compound & symmetry & case & method & remark & result \\
\hline
RbAgF$_2$ & R$\bar{3}$m & - & PET-MAD-S 1.6 (machine-learned potential) & without LO-TO splitting & top zone-centre optical mode 487 cm^-1 \\
Co$_8$SiGe$_3$ & Pm & - & HSE06 & doubtful: it includes the strain energy of another functional's geometry & enthalpy of formation -0.1 eV/atom \\
ZrAuGa$_2$ & P4/mmm & Al at the Ga position ($\mathrm{Al_{Ga}}$), 1 in 16 & r2SCAN & - & ΔE$_{sub}$ -0.1 eV \\
Au$_4$ZnGe & Fddd & neutral Ge-site vacancy ($\mathrm{V_{Ge}}$), 36-atom cell, from the pure elements & HSE06 & doubtful: it includes the strain energy of another functional's geometry & E$_f$ 0.2 eV \\
W2CoPt & I4/mmm & - & PBEsol+DMFT & - & calculated band gap 0.0 eV \\
PdAuNiSn$_2$ & P3m1 & Bi at the Sn position ($\mathrm{Bi_{Sn}}$) (next to 3 Ni and 3 Pd), 1 in 12 & HSEsol & - & near-Fermi-level density of states (DOS, window half-width ≈ 0.4 eV) 0.260 states/eV per atom \\
CdHgS2 & I-42d & - & Stillinger-Weber (force field) & - & atomic volume 25 Å³/atom \\
SrNiSi$_2$ & R3m & (11$\bar{2}$0) face, 3.9 Å film & HSE03 & doubtful: it includes the strain energy of another functional's geometry & specific surface energy 1.0 J m-2 \\
NbNi$_2$ & Fd$\bar{3}$m & Au at the Ni position ($\mathrm{Au_{Ni}}$), 1 in 16 & r2SCAN+rVV10 & - & near-Fermi-level density of states (DOS, window half-width ≈ 0.4 eV) 0.942 states/eV per atom; degree of spin polarisation around E$_F$ 8.20 %; total spin magnetic moment of the cell 11.07 μ_B; largest atomic spin magnetic moment 0.645 μ_B \\
YGaF6 & Fm-3m & (001) surface, 16.2 Å film & BLYP & - & conduction band minimum below the vacuum level 3.5 eV \\
FeIr4Rh3 & C2/m & (010) surface, 4.0 Å film & r2SCAN & doubtful & specific surface energy 2.7 J m-2 \\
CuInS$_2$ & - & (010) slab, about 8 Å thick (on the ordered crystal's own axes) & WC & - & ionisation energy 5.3 eV \\
wurtzite-stannite Cu$_2$HgSiS$_4$ & - & Cr at the Hg position ($\mathrm{Cr_{Hg}}$), 1 in 4 & r2SCAN+rVV10 & - & total spin magnetic moment of the cell 4 μ_B; largest atomic spin magnetic moment 3.515 μ_B \\
Ta$_3$V$_3$O$_{13}$ & Cm & S at the O position ($\mathrm{S_{O}}$) (site 12 of 13), 1 in 26 & HSE06 & - & total spin magnetic moment of the cell 8 μ_B; largest atomic spin magnetic moment 1.607 μ_B \\
Co$_3$Si & Cmcm & (010) face, 11.0 Å film & r2SCAN+rVV10 & - & magnetic moment 1.0 Bohr magnetons per atom \\
LaFeF6 & Fm-3m & (001) surface, 4.3 Å film & HSE06 & - & specific surface energy 0.6 J m-2 \\
Ti$_2$Rh & I4/mmm & (001) face, 14.5 Å film & r2SCAN & - & electron work function 4.2 eV \\
CuWO$_4$ & P2$_1$/c & (001) face, 7.9 Å film & N12 & not the ground state & magnetic moment 0.2 Bohr magnetons per atom \\
Mg$_2$Zn$_2$Se$_3$Te & Cm & (010) face, 8.3 Å film & PBEsol & - & ionisation energy 5.8 eV \\
Zr$_5$N$_5$O$_2$ & C2/m & neutral Zr-site vacancy ($\mathrm{V_{Zr}}$) (next to 5 N and 2 O), 36-atom cell & r2SCAN & - & mean radial shift ⟨Δr⟩ of the defect's first neighbours (negative if inward) 0.189 Å; largest displacement of a host atom 0.329 Å \\
Ni3AgAl2 & P4/mmm & - & r2SCAN & - & atomic volume 12 Å³/atom \\
GaAl4As3Sb2 & I-4m2 & (100) surface, 8.3 Å film & HSE06 & - & conduction band minimum below the vacuum level 4.0 eV \\
FeCr$_2$Se$_4$ & C2/m & - & OFR2 & - & magnetic moment 0.9 Bohr magnetons per atom \\
In$_4$GaP$_3$As$_2$ & Imm2 & (100) face, 4.1 Å film & r2SCAN & - & calculated minimum vertical band gap 1.988 eV \\